{"compound": "O-deficient site (V_O) with added H close to the a-ZrO2/a-Al2O3 interface", "system": "0.6 Å into the amorphous ZrO2 from interface 1", "method": "r2SCAN", "remark": "one site in one model; a lower structure may be missing; the passivant doesn't stay bonded at the defect; a nearby site is lower; a lower state of another sort isn't counted; includes a wider rearrangement of the stack; its depth differs with its charge; not checked against measurements", "binding energy (positive if bound) relative to interstitial H 5.8 Å into the amorphous ZrO2 (Fermi level at the VBM of amorphous ZrO2) [eV]": -0.80, "binding energy (positive if bound) relative to interstitial H 5.8 Å into the amorphous ZrO2 (Fermi level at mid-gap of amorphous ZrO2) [eV]": -0.80}